First-principles data

Formula	Case	Functional	Remark	Quadrupole coupling C_Q of ¹¹⁵In [MHz]
amorphous InGaZnO4 (cooled at 270 K/ps)	In atom (bonded to 5 O; to 6 O without the defect; 3.96 Å from the defect) at an O vacancy holding one H (charge -1; as H on metal; the missing O was bonded to 2 In and 1 Ga; nearest metals Zn at 1.7 Å, In at 2.0 Å, In at 2.5 Å, Zn at 3.0 Å and Ga at 3.5 Å)	HSE06 on r2SCAN geometries	such values missed their lab check, which had only other elements; a learned potential made the glass; it may ionize in a larger cell; metals trap two of the electrons, and in HSE06 such forms are almost never as stable as charge +1	-114